Computed values

| formula | space group | system | method | remark | result |
|---|---|---|---|---|---|
| monoclinic HfO2 | - | Au_i defect, overall spin moment 1 μB when the defect charge is +2, 0 μB when it is +1 | DD-r2SCAN | one charge is never the lowest (negative U); one vibration describes it poorly; the host also self-traps holes; such values missed their lab check | emission width at 0 K (hole capture at charge +1) 0.38 eV |
| wurtzite GaN | P63mc | Mg on Ga's site next to a vacancy of Ga, charge -1, spin 3/2, about C1 symmetry, nucleus: Ga with 4 N at 1.93 to 1.95 Å, 5.15 Å from the atom with the most spin | r2SCAN on HSE06 geometries | the sign means little, as η is near 1 | quadrupole coupling eQVzz/h of ⁶⁹Ga -8.34 MHz |
| gas-phase DEA channel GeH(GeH3) + e⁻ → GeH⁻ + GeH3 | - | - | ωB97M-V//ωB97X-D3(BJ) | not checked against measurements | thermochemical threshold energy at 0 K 1.21 eV |
| a-C:H (36 at.% H, C96H54) | - | one Kr atom, one simulation cell's bottleneck, ring of 17 C atoms, centered 1.51 Å from the closest atom of the pristine glass, closest contact Kr···H = 2.21 Å | r2SCAN on r2SCAN+rVV10 geometries | not checked against measurements; the glass is a bond-switching model | barrier to permeation (highest point of the easiest path through the glass, relative to the free gas) 3.50 eV; barrier to diffusion (highest point of the easiest path through the glass, relative to the lowest site) 3.07 eV |
| clean Pt(111) surface | - | reaction Hf(NEtMe)4 → C12H31HfN4* + H* (by C-H scission; Hf(NEtMe)4 = tetrakis(ethylmethylamido)hafnium), cell footprint 1.07 nm², gas pressure set to 10 Pa | transition-state theory on r2SCAN+rVV10 | this method missed its lab check on sticking probabilities; crowded by its periodic images; its electronic state is in doubt; with estimated vibrations | Arrhenius activation energy of the reaction from the adsorbed state (250 °C) 0.63 eV; log10 of the prefactor of the reaction from the adsorbed state in s⁻¹ (250 °C) 13.1; log10 of the rate constant of the reaction from the adsorbed state in s⁻¹ (250 °C) 7.1; log10 of the reverse rate constant in s⁻¹ (250 °C) 5.0; log10 of the reaction probability per collision (250 °C) 0.0 |
| CH3CH2C adsorbed at the (011) face of IrSi with Si termination (axis convention b < a < c) | - | - | rev-vdW-DF2 | - | shortest bond from adsorbate C to surface Ir 1.93 Å; longest C-C bond length within the adsorbate 1.53 Å; longest C-H bond length within the adsorbate 1.11 Å |
| Pca2_1 Hf0.5Zr0.5O2 (001) slab in vacuum (4 cation layers) | - | [001] polar axis, Hf and Zr on alternating atomic planes, adsorption of 2 H2O per face plus transfer of 1 H⁺ from the positive to the negative face in each 26 Å² cell | r2SCAN+rVV10 | not checked against measurements; sensitive to the arrangement of H; the k-mesh can miss a band edge | electron affinity (from the bulk band edge, polarization's positive face) 1.49 eV; electron affinity (from the bulk band edge, polarization's negative face) 1.08 eV |
| a shorted capacitor of tetragonal (P4mm) BaTiO3 (001) between RuO2-ended SrRuO3(001) electrodes | - | 17 cation planes thick, ending in BaO, cubic perovskite SrRuO3 strained to fit the film, abrupt single-domain model, with Sr in place of all the outermost cations at its top interface, polarized toward the top interface, at the interface that the polarization points away from | r2SCAN+rVV10 | not checked against measurements | areal density of contacts from the film's O to the electrode's Ru 6.4 per nm²; shortest length of contacts from the film's O to the electrode's Ru 1.97 Å; mean length of contacts from the film's O to the electrode's Ru 1.97 Å; areal density of contacts from the film's Ba to the electrode's O 25.4 per nm²; shortest length of contacts from the film's Ba to the electrode's O 2.88 Å; mean length of contacts from the film's Ba to the electrode's O 2.88 Å |